Computed values

formula & symmetry & case & method & remark & result \\
\hline
HfIr3 & Pm-3m & - & HSE06 hybrid DFT & doubtful & density of states within about 0.4 eV of the Fermi level 0.500 states/eV per atom \\
Ru2PtCuAl2 & Cmmm & neutral Al_Cu, vs. pure elements, 24 atoms/cell & DFT (PBEsol) & - & formation energy -2.46 eV \\
rock-salt InSe & Fm-3m & Be substituting for In, 1 in 16 & SevenNet-l3i5 (machine-learned potential) & - & substitution energy 0.14 eV \\
RbMnI3 & P-1 & Te_I (4-fold site), substitution level 1/18 & r2SCAN+rVV10 & - & net spin moment of the cell 1 μB; largest spin moment on one atom 4.485 μB \\
Y2PdGe & Amm2 & - & MACE-MPA-0 (machine-learned potential) & - & lowest optical phonon at the zone centre (negative if imaginary) 93.18 cm⁻¹ \\
TiSn2TaS8 & - & neutral V_S (next to 1 Sn and 2 Ta) in a sheet, simulation box of 36 atoms & r2SCAN+SOC & - & density of states within about 0.4 eV of the Fermi level 0.272 states/eV per atom \\
Au2Cu3InSn6 & R-3 & - & HSE12s & - & density of states within about 0.4 eV of the Fermi level 0.332 states/eV per atom \\
Ir3Ni & P4/mmm & - & HSE06 hybrid DFT & - & calculated band gap 0.00 eV \\
AlCl3 & R-3 & atomically thin sheet, 3 ML & r2SCAN+D3(BJ) & doubtful & hole mass (harmonic mean over directions) 2.017 m_e \\
BaCaZnS3 & Cmcm & Cd_Zn, substitution level 1/6 & PBE0 & - & calculated widest gap near the Fermi level 3.905 eV; calculated gap between filled and empty levels 3.905 eV \\
Ga3Al3AsSb5 & P3m1 & Cd_Ga (site 2 of 3), substitution level 1/12 & vdW-DF-cx & doubtful & net spin moment of the cell 0.000 μB; largest spin moment on one atom 0.000 μB \\
Rh & Fm-3m & Al_Rh, substitution level 1/27 & r2SCAN meta-GGA & - & density of states within about 0.4 eV of the Fermi level 1.291 states/eV per atom \\
TiCoPtGa & R3m & Al substituting for Ga, 1 in 8 & MACE-MPA-0 (machine-learned potential) & - & substitution energy -0.60 eV \\
TaNbO5 & Pm & neutral Li_i, vs. pure elements, 28 atoms/cell & BLYP & doubtful: it includes the strain energy of another functional's geometry & formation energy -1.69 eV \\
SrSnO3 & Imma & C_O (3-fold site), substitution level 1/18 & DFT (PBEsol) & - & net spin moment of the cell 2 μB; largest spin moment on one atom 1.168 μB \\
Sr2In3Bi2 & C2/m & - & r2SCAN meta-GGA & - & volume 32.3 Å³/atom \\
KLi2Sb & Pmmn & - & HSE06 hybrid DFT & - & volume 27.5 Å³/atom \\
K2Ti2O5 & C2/m & N_O (next to 1 Ti), substitution level 1/20 & RS-DDH & doubtful & calculated widest gap near the Fermi level 3.559 eV \\
L10 TiAl & - & Ru_Ti, substitution level 1/16 & PET-OMat-S (machine-learned potential) & - & substitution energy 0.10 eV \\
SrAgTaS4 & P21/m & - & HISS+SOC & - & calculated band gap 3.32 eV \\
Y6NiGe2 & P-62m & - & OFR2 & - & volume 24.3 Å³/atom \\
Fe2CoNi & R3m & (11-20) surface, 6.2 Å film & r2SCAN+rVV10 & doubtful: it includes the strain energy of another functional's geometry & surface energy 2.62 J/m2 \\
La2MnRh4Ge3 & P-4m2 & - & r2SCAN+rVV10 & not the ground state & density of states within about 0.4 eV of the Fermi level 0.550 states/eV per atom; spin polarisation near the Fermi level -4.41 %; largest spin moment on one atom 3.989 μB \\
β-CsBiS2 & - & - & r2SCAN meta-GGA & - & volume 34.7 Å³/atom \\